SG4 predicts that MgPdCuGa (#216) has a formation energy of -0.43 eV atom⁻¹.